Calculated properties

Compound; System; Method; Theoretical max. energy gap near EF [eV]; Theoretical HOMO-LUMO gap [eV]; net spin magnetic moment per cell [μ_B]; Largest atomic spin magnetic moment [μ_B]
two-layer pseudowollastonite (CaO3Si); Ta atom occupying a Ca lattice site (site 2 of 2), site fraction 1/6; r2SCANh; 4.558; 1.261; 3; 1.959